[PBEsol] TaNbC (space group P3m1), +3% biaxial strain in the (10-10) plane (remark: doubtful: the k-mesh, or the interpolation on it, may be too coarse): density of states within about 0.2 eV of the Fermi energy = 0.322 states/eV per atom
[PBEsol] ZrNb3C4 (space group R-3m, no. 166): density of states within about 0.2 eV of the Fermi energy = 0.326 states/eV per atom
[PBEsol] MgY4ScIr2 (space group R-3m, no. 166): density of states within about 0.2 eV of the Fermi energy = 0.810 states/eV per atom
[PBEsol] W2CSi (space group R-3m), at 1.5 GPa: density of states within about 0.2 eV of the Fermi energy = 0.614 states/eV per atom, mean magnitude of the group velocity on the Fermi surface = 5.188 10⁵ m/s
[PBE] MnFe3 (space group P2/m): density of states within about 0.2 eV of the Fermi energy = 1.022 states/eV per atom, mean magnitude of the group velocity on the Fermi surface = 2.629 10⁵ m/s, spin polarization near the Fermi level = 46.86 %, largest local magnetic moment (spin contribution) = 2.226 μ_B
[PBE] AgAu2 (space group Immm, no. 71), (001) in-plane biaxial strain of -1.5%: density of states within about 0.2 eV of the Fermi energy = 0.264 states/eV per atom, mean magnitude of the group velocity on the Fermi surface = 12.18 10⁵ m/s
[LDA+SOC] rock-salt zirconium nitride (space group Fm-3m, no. 225): density of states within about 0.2 eV of the Fermi energy = 0.330 states/eV per atom, mean magnitude of the group velocity on the Fermi surface = 10.23 10⁵ m/s
[LDA] Ag6InAu (space group P4/mmm, no. 123): density of states within about 0.2 eV of the Fermi energy = 0.262 states/eV per atom